Computed values

Q: What does r²SCAN give for MgScZr2N4 (I-4m2)?
A: The smallest principal plasma frequency is 4.06 eV, the maximum plasma frequency over all directions is 5.02 eV, the a-axis plasma frequency is 5.02 eV, the plasma frequency for light polarized along b is 5.02 eV, the Drude plasma frequency for E ∥ c is 4.06 eV and the root-mean-square Fermi speed ⟨v_F²⟩^(1/2) is 7.81 10⁵ m/s.

Task: estimate the r²SCAN result for Hf3N12Sc8Ta (C2/m, monoclinic).
Answer: smallest principal plasma frequency 5.46 eV, maximum plasma frequency over all directions 5.77 eV, a-axis plasma frequency 5.77 eV, plasma frequency for light polarized along b 5.61 eV, Drude plasma frequency for E ∥ c 5.46 eV and root-mean-square Fermi speed ⟨v_F²⟩^(1/2) 7.97 10⁵ m/s